(110)-oriented GaP with a clean surface, etch step *Ga + *PH2 + HCl(g) → *Ga-Cl + PH3(g) (HCl turning PH2 into PH3; once the site has reacted with 2 HCl), lateral cell area of 1.25 nm² by r2SCAN+rVV10 (remark: not checked against measurements; a lower path may exist; the saddle may be that of another motion) => activation barrier (from the adsorbed state) 0.77 eV, transition-state energy (relative to the separated reactants) 0.36 eV, reverse barrier (from the adsorbed state) 0.81 eV
Ge(110), with one H on each top Ge atom, etch step Br2(g) → Br (on a further Ge) + Br (on the site's own Ge), with the surface's Ge-Ge and Ge-Ge parted, and Ge-H formed (the first reaction of Br2 near the Ge-Ge chain bond of (*Ge)(*GeH)2GeH), 1.36 nm² cell by rev-vdW-DF2//r2SCAN+rVV10 (remark: r2SCAN+rVV10 missed its lab check on barriers; another bond may react more easily) => activation barrier (from the adsorbed state) 0.69 eV, transition-state energy (relative to the separated reactants) 0.28 eV, reverse barrier 1.20 eV
wurtzite-phase ZnO(0001) with a bridging OH density of 5.6 nm⁻², etch step *Zn + *OH + HF(g) + NH3(g) → *Zn-F + H2O(g) + NH3(g) (HF turning OH into H2O, with NH3 as the proton's relay), periodic slab with a lateral area of 1.08 nm² by RPBE//r2SCAN+rVV10 (remark: not checked against measurements; a higher saddle may lie on the way; a lower path may exist; the polar slab has an unscreened field; the saddle covers only a later part of the step) => activation barrier (from the start of the path) -0.04 eV, transition-state energy (relative to the separated reactants) -1.16 eV
amorphous InGaZnO4 with a surface OH concentration of 6.9 per nm², reaction O-SnBr3* + H2O → O-SnBr2(OH)* + HBr (co-reactant's ligand exchange; following O-H* + SnBr4 → O-SnBr3* + HBr; the grafted Sn is bonded to three O of the surface), 1.16 nm² slab cell by HSE06-D3(BJ)//r2SCAN+rVV10 (remark: r2SCAN+rVV10 missed its lab check on barriers; a lower path may exist; one patch of a glass that a learned potential made; other bonds change too; the barrier may be largely the molecule's release from another site; the saddle may be that of another motion) => activation barrier (from the adsorbed state) 1.70 eV, transition-state energy (relative to the separated reactants) 0.56 eV, reverse barrier (from an intermediate) 0.71 eV, overall barrier (largest rise from any state to a later one, desorption included) 2.14 eV
hydroxylated bixbyite In2O3(111) surface with a bridging OH density of 3.4 nm⁻², reaction O-SnMe(NMe2)2* + H2O → O-SnMe(NMe2)(OH)* + HNMe2 (co-reactant's ligand exchange; following O-H* + SnMe(NMe2)3 → O-SnMe(NMe2)2* + HNMe2; the grafted Sn is bonded to one O of the surface), 1.78 nm² slab cell by RPBE//r2SCAN+rVV10 (remark: r2SCAN+rVV10 missed its lab check on barriers; the barrier may be largely the molecule's release from another site) => activation barrier (from the adsorbed state) 0.53 eV, transition-state energy (relative to the separated reactants) 0.33 eV, reverse barrier (from the adsorbed products) 0.55 eV, overall barrier (largest rise from any state to a later one, desorption included) 0.53 eV
amorphous La2Hf2O7, reaction La-O + H2O → La-OH + H-O of one molecule with one La-O bond, at the bond with the lowest transition state found by r2SCAN on r2SCAN+rVV10 geometries (remark: barely checked against measurements; a learned potential made the glass; probably about 0.2 eV too low, to judge by coupled cluster on molecules; the search is unsure in glasses with a metal; the attacked bond doesn't fully break) => activation barrier (from the molecule's lowest state beside the bond) 0.08 eV
B/P co-doped amorphous silica (3 B and 2 P per 14 Si, Si28B6P4O75 supercell), reaction B-O + CH3OH → B-OCH3 + H-O of one molecule with one B-O bond, at a representative 1.36 Å B–O bond, attacked B coordinated by 3 O, leaving O by 1 B and 1 Si, B–O–Si angle 139° by rev-vdW-DF2 on r2SCAN+rVV10 geometries (remark: barely checked against measurements; the glass is a bond-switching model; other bonds change too; probably about 0.2 eV too low, to judge by coupled cluster on molecules; includes the molecule's move from another atom, where it may react more easily) => activation barrier (from the molecule's lowest state beside the bond) 1.65 eV
bare (110)-oriented rutile SnO2 surface, etch step *SnBr2 + HBr(g) → *SnBr2-Br + H (on 1 O) (HBr splitting its H-Br bond; once the site has reacted with 2 HBr), periodic slab with a lateral area of 1.29 nm² by r2SCAN+rVV10 (remark: not checked against measurements; a lower path may exist; a surface atom is also pulled from its site; no saddle was found; sensitive to the slab's thickness) => activation barrier (from the start of the path) 0.00 eV
amorphous SiO2 with 4.1 OH per nm², reaction O-H* + O-TiI3* → (O)2TiI2* + HI (later ligand exchange; following O-H* + TiI4 → O-TiI3* + HI; the grafted Ti is bonded to one O and one OH of the surface), 1.45 nm² cell by HSE06-D3(BJ)//r2SCAN+rVV10 (remark: r2SCAN+rVV10 missed its lab check on barriers; one patch of a glass that a learned potential made) => activation barrier 0.52 eV, reverse barrier (from the adsorbed products) 0.34 eV
otherwise bare GaAs (110) face strained −3.0% parallel to the surface, reaction H* + H* → H2(g) (recombinative desorption) at two bonded surface atoms (Ga-H and As-H), 1.27 nm² slab cell by ωB97M-V//r2SCAN+rVV10 (remark: r2SCAN+rVV10 missed its lab check on barriers; a higher saddle may lie on the way) => activation barrier 1.60 eV, reverse barrier (from the adsorbed products) 1.52 eV
TiN(111), with a full layer of NH in the places of the next N, reaction N-H* + Zr(NMe2)4 → N-Zr(NMe2)3* + HNMe2 (first ligand exchange), 0.93 nm² cell by rev-vdW-DF2//r2SCAN+rVV10 (remark: r2SCAN+rVV10 missed its lab check on barriers; a higher saddle may lie on the way; crowded by its periodic images) => activation barrier (from the adsorbed state) 0.57 eV, transition-state energy (relative to the separated reactants) -0.26 eV, reverse barrier (from the adsorbed products) 0.62 eV, overall barrier (largest rise from any state to a later one, desorption included) 0.57 eV
GaN(0001) surface with 3/4 ML NH2 and 1/4 ML NH3 atop the surface Ga atoms, etch step *Ga + *NH2 + HCl(g) → *Ga-Cl + NH3(g) (HCl turning NH2 into NH3), lateral cell area of 1.05 nm² by RPBE//r2SCAN+rVV10 (remark: not checked against measurements; a higher saddle may lie on the way; the polar slab has an unscreened field; the saddle covers only a later part of the step; the saddle may be that of another motion) => activation barrier (from the start of the path) 1.11 eV, transition-state energy (relative to the separated reactants) 0.71 eV
hydroxylated monoclinic ZrO2(-111) with 2.3 terminal OH, 2.3 bridging OH and 2.3 H2O per nm², reaction O-H* + SiH3(NiPr2) → O-SiH3* + HNiPr2 (first ligand exchange), 1.33 nm² slab cell by r2SCAN+rVV10 (remark: this method missed its lab check on barriers; other bonds change too) => activation barrier (from the adsorbed state) 0.09 eV, transition-state energy (relative to the separated reactants) -1.01 eV, reverse barrier (from the adsorbed products) 0.40 eV
amorphous ZnSnO3, reaction Zn-O + H2 → Zn-H + H-O of one molecule with one Zn-O bond, at one 2.07 Å bond picked for a low transition state, with the attacked Zn bonded to 4 O, and the leaving O to 3 Zn and 1 Sn at angles of 97°, 111° and 125° to the bond by r2SCAN on r2SCAN+rVV10 geometries (remark: barely checked against measurements; a learned potential made the glass; other bonds change too; probably about 0.2 eV too low, to judge by coupled cluster on molecules; the search is unsure in glasses with a metal; reducing the cations instead may be far more favourable) => activation barrier (from the molecule's lowest state beside the bond) 0.34 eV
Si0.5Ge0.5(100)-(2×1), with one H on each dimer atom, etch step (*Ge)(*Si)(*SiH)GeF + HF(g) → (*Si)(*SiH)GeF2 + *GeH (HF breaking the Ge-Ge back bond), at the Ge that starts bonded to F at 1.77, Si at 2.40, Si at 2.47 and Ge at 2.44 Å, whose 2.44 Å bond breaks, 1.22 nm² cell by HSE06-D3(BJ)//r2SCAN+rVV10 (remark: r2SCAN+rVV10 missed its lab check on barriers; one random arrangement of the alloy) => activation barrier (from the adsorbed state) 1.93 eV, transition-state energy (relative to the separated reactants) 1.45 eV, reverse barrier 1.14 eV
amorphous ZrF4 model, ligand transfer F* + Si(CH3)4 → CH3* + SiF(CH3)3, which hands CH3 to a top Zr atom (originally bonded to 6 F), lateral cell area of 1.39 nm² by RPBE//r2SCAN+rVV10 (remark: r2SCAN+rVV10 missed its lab check on barriers; one site of one small amorphous model) => activation barrier (from the adsorbed state) 2.01 eV, transition-state energy (relative to the separated reactants) 2.35 eV, reverse barrier (from the adsorbed products) 1.43 eV, overall barrier (largest rise from any state to a later one, desorption included) 2.35 eV
clean anatase TiO2(101), reaction NH3 → NH2* + H* (dissociative adsorption), periodic cell with a 1.16 nm² cross section by rev-vdW-DF2//r2SCAN+rVV10 (remark: r2SCAN+rVV10 missed its lab check on barriers) => activation barrier (from the adsorbed state) 1.21 eV, transition-state energy (relative to the separated reactants) 0.04 eV, reverse barrier 0.00 eV
Si3N4 (amorphous, surface NH2: 4.3 nm⁻², surface NH: 4.3 nm⁻²), etch step (*N)3Si(OH) + H2O(g) → (*N)2Si(OH)2 + *NH (H2O breaking the Si-N back bond, with a neighbouring group of the surface as the proton's relay), Si site with initial bond lengths Si-O 1.65 Å and Si-N 1.73, 1.78, 1.79 Å, breaking the 1.73 Å bond, 1.16 nm² cell by HSE06-D3(BJ)//r2SCAN+rVV10 (remark: r2SCAN+rVV10 missed its lab check on barriers; a lower path may exist; its edge-sharing tetrahedra may be unusually reactive; one patch of a glass that a learned potential made; one site of one small amorphous model; the surface is metastable, as it has a lower form) => activation barrier (from the adsorbed state) 2.17 eV, transition-state energy (relative to the separated reactants) 1.35 eV, reverse barrier 1.56 eV
amorphous-phase GeS2, reaction Ge-S + HCl → Ge-Cl + H-S of one molecule with one Ge-S bond, single 2.35 Å bond picked for low TS energy, attacked Ge 2-fold coordinated by S, leaving S 2-fold coordinated by Ge, bond angle at that S 83° by PBE0-D3(BJ) on r2SCAN+rVV10 geometries (remark: barely checked against measurements; a learned potential made the glass; probably about 0.2 eV too low, to judge by coupled cluster on molecules; next to no barrier is left with zero-point energy; the attacked bond doesn't fully break) => activation barrier (from the molecule's lowest state beside the bond) 0.11 eV
bare m-HfO2(-111), reaction BCl3 → BCl2* + Cl* (dissociative adsorption), periodic cell with a 1.31 nm² cross section by r2SCAN+rVV10 (remark: this method missed its lab check on barriers) => activation barrier (from the adsorbed state) 0.17 eV, transition-state energy (relative to the separated reactants) -2.78 eV, reverse barrier 0.09 eV
diamond (111) face with all other surface sites capped by H atoms, reaction H(g) + SiH3* → SiH2* + H2(g) (abstraction by a radical) at a surface C atom, C-H at a neighbouring site, 0.88 nm² periodic surface cell by ωB97M-V//r2SCAN+rVV10 with a CCSD(T) cluster correction (remark: r2SCAN+rVV10 missed its lab check on barriers) => activation barrier (from the adsorbed state) -0.05 eV, transition-state energy (relative to the separated reactants) 0.02 eV, reverse barrier (from the adsorbed products) 0.75 eV, overall barrier (largest rise from any state to a later one, desorption included) 0.07 eV
bare β-Mo2N(001), etch step CH3F(g) → CH3 (on 1 Mo) + F (on 1 Mo) (CH3F breaking its C-F bond), 1.44 nm² cell by RPBE//r2SCAN+rVV10 (remark: not checked against measurements; its electronic state is in doubt; r2SCAN+rVV10's magnetism here may be an artefact; the surface is metastable, as it has a lower form) => activation barrier (from the adsorbed state) 0.71 eV, transition-state energy (relative to the separated reactants) 0.78 eV, reverse barrier 2.35 eV, overall barrier (largest rise from any state to a later one) 0.78 eV
bare m-WO3(001), reaction AlMe3 → AlMe2* + Me* (dissociative adsorption), 1.08 nm² slab cell by RPBE//r2SCAN+rVV10 (remark: r2SCAN+rVV10 missed its lab check on barriers; charge probably enters the slab's conduction band, so it's sensitive to the k-mesh and method) => activation barrier (from the adsorbed state) 1.23 eV, overall barrier (largest rise from any state to a later one) 1.28 eV
silicon (100)-(2×1) with a single iodine on each dimer atom, etch step (*Si)2(*SiI)SiI → the surface without it + SiI2(g) (SiI2 leaving, with its neighbour's I), lateral cell area of 1.18 nm² by r2SCAN+rVV10 (remark: this method missed its lab check on barriers; for the first to leave a perfect terrace; includes the strain of a crowded layer; the saddle may be that of another motion) => activation barrier 4.38 eV
hydroxylated β-Ga2O3(010), with 5.8 terminal OH and 5.8 bridging OH per nm², reaction OH* + MeOH → OMe* + H2O (surface group's replacement), 1.37 nm² cell by HSE06-D3(BJ)//r2SCAN+rVV10 (remark: not checked against measurements; the barrier may be largely the molecule's release from another site) => activation barrier (from the adsorbed state) 0.67 eV, transition-state energy (relative to the separated reactants) -0.21 eV, reverse barrier (from the adsorbed products) 0.41 eV, overall barrier (largest rise from any state to a later one, desorption included) 0.87 eV
α-AlF3(01-12) with an added AlF3 monomer, ligand transfer F* + SiI(CH3)3 → I* + SiF(CH3)3, which hands I to the added Al atom (originally bonded to 5 F), lateral cell area of 1.92 nm² by HSE06-D3(BJ)//r2SCAN+rVV10 (remark: r2SCAN+rVV10 missed its lab check on barriers; a higher saddle may lie on the way; a lower path may exist; the barrier may be largely the molecule's release from another site) => activation barrier (from the adsorbed state) 1.86 eV, transition-state energy (relative to the separated reactants) 0.80 eV, reverse barrier (from the adsorbed products) 1.47 eV
amorphous Si36O75H6 cell representing SiO2 with one OH per six silicon atoms, reaction Si-O + HBr → Si-Br + H-O of one molecule with one Si-O bond, for the bond that gave the lowest TS in the search by r2SCAN on r2SCAN+rVV10 geometries (remark: barely checked against measurements; the glass is a bond-switching model; probably about 0.2 eV too low, to judge by coupled cluster on molecules; a higher saddle may lie on the way) => activation barrier (from the molecule's lowest state beside the bond) 1.13 eV
bare Ta(110), reaction Me* + H* → CH4 (ligand's removal by adsorbed hydrogen; following CH4 → Me* + H*), 1.23 nm² cell by RPBE//r2SCAN+rVV10 (remark: not checked against measurements) => activation barrier 1.83 eV, reverse barrier (from the adsorbed products) 1.02 eV
clean (11-20)-oriented InN surface, reaction GeH4(g) → GeH3* + H* (dissociative adsorption; GeH3 goes to the N atom and H to the In atom) at two bonded surface atoms (bare In and bare N), 1.40 nm² slab cell by r2SCAN+rVV10 (remark: this method missed its lab check on barriers) => activation barrier (from the adsorbed state) 0.60 eV, transition-state energy (relative to the separated reactants) 0.08 eV, reverse barrier 1.67 eV, overall barrier (largest rise from any state to a later one) 0.60 eV